Calculated properties

Compound, Case, Method, Remark, "Molecular E_ads, negative for exothermic adsorption [eV]"
"Si(100)-(2×1), with one H on each dimer atom", "tricarbonyl(trimethylenemethane)ruthenium adsorbed on a full inhibitor layer of butylphosphonic acid (bound by BuPO3H2 + H* → PC4H10O3* + H2; 5.1 per nm²), 1.18 nm² cell", optB88-vdW//r²SCAN+rVV10, not checked against measurements, -0.61
TiN(100) (clean surface), "tricarbonyl(trimethylenemethane)ruthenium adsorbed on a full inhibitor layer of methanethiol (bound by MeSH → CH3S* + ½ H2; 6.2 per nm²), less one molecule per cell,, 1.78 nm² cell", r²SCAN+rVV10, not checked against measurements, -0.35
amorphous HfO2 with 6.7×10¹⁴ OH/cm², "(cyclopentadienyl)tris(dimethylamido)hafnium adsorbed on a full inhibitor layer of bis(dimethylamino)dimethylsilane (bound by SiMe2(NMe2)2 + H* → SiC4H12N* + C2H7N; 1.7 per nm²), less one molecule per cell,, 1.19 nm² cell", HSE06-D3(BJ)//r²SCAN+rVV10, not checked against measurements; one patch of a glass that a learned potential made, -1.70
clean W(110), "bis(cyclopentadienyl)dimethylhafnium adsorbed on a full inhibitor layer of butylphosphonic acid (bound by BuPO3H2 → PC4H10O3* + ½ H2; 5.4 per nm²), less one molecule per cell,, 1.48 nm² cell", r²SCAN+rVV10, not checked against measurements; its electronic state is in doubt; the reference layer relaxed to a lower form, -0.54
bare Cu(111), "isopropanol adsorbed, 0.88 nm² cell", rev-vdW-DF2//r²SCAN+rVV10, this method missed its lab check on desorption, -0.52
amorphous TiO2 with 4.1×10¹⁴ OH/cm², "tricarbonyl(trimethylenemethane)ruthenium adsorbed on a full inhibitor layer of trimethoxy(propyl)silane (bound by Si(nPr)(OMe)3 + H* → SiC5H13O2* + CH4O; 2.0 per nm²), 1.46 nm² cell", r²SCAN+rVV10, not checked against measurements; one patch of a glass that a learned potential made, -0.66
"amorphous Si3N4, surface groups: 4.3 NH2/nm² + 4.3 NH/nm²", "trichloro(propyl)silane adsorbed, 1.16 nm² cell", rev-vdW-DF2//r²SCAN+rVV10, not checked against measurements; one patch of a glass that a learned potential made; the slab has a lower form, -0.61
amorphous SiO2 with 4.1×10¹⁴ OH/cm², "MoOCl4 adsorbed on a full inhibitor layer of trimethoxy(propyl)silane (bound by Si(nPr)(OMe)3 + H* → SiC5H13O2* + CH4O; 2.8 per nm²), 1.45 nm² cell", optB88-vdW//r²SCAN+rVV10, not checked against measurements; one patch of a glass that a learned potential made; the slab has a lower form, -0.67
clean Ru(0001), "TaCl5 adsorbed on a full inhibitor layer of aniline (bound by aniline → C6H6N* + ½ H2; 1.9 per nm²), 1.57 nm² cell", optB88-vdW//r²SCAN+rVV10, "not checked against measurements; the inhibitors move aside, over an unknown barrier", -2.36
hydroxylated m-ZrO2(-111) slab carrying 4.5 bridging OH per nm², "HfCl4 adsorbed on a full inhibitor layer of butanethiol (bound by BuSH + OH* → C4H9S* + H2O; 3.0 per nm²), less one molecule per cell,, 1.33 nm² cell", ωB97M-V//r²SCAN+rVV10, not checked against measurements, -3.01
amorphous Al2O3 with 7.2 OH per nm², "bis(tert-butylimido)bis(dimethylamido)molybdenum adsorbed on a full inhibitor layer of ethanol (bound by EtOH + OH* → C2H5O* + H2O; 5.4 per nm²), less one molecule per cell,, 1.11 nm² cell", ωB97M-V//r²SCAN+rVV10, not checked against measurements; crowded by its periodic images; one patch of a glass that a learned potential made; the slab has a lower form, -1.17
amorphous RuO2 film on Ru(0001) bearing 3.8 OH/nm² (model of the native oxide on Ru), "HfCl4 adsorbed on a full inhibitor layer of acetylacetone (enol) (bound by Hacac + OH* → C5H7O2* + H2O; 2.5 per nm²), less one molecule per cell,, 1.57 nm² cell", rev-vdW-DF2//r²SCAN+rVV10, not checked against measurements; its electronic state is in doubt; one patch of a glass that a learned potential made, -1.67